Computed values

- SrNbO<sub>3</sub> (P4/mbm): PBE formation energy from the elements -2.96 eV per atom
- ordered Mo<sub>0.75</sub>W<sub>0.25</sub>Se<sub>2</sub> (Imm2): r²SCAN+rVV10 formation energy from the elements -0.72 eV per atom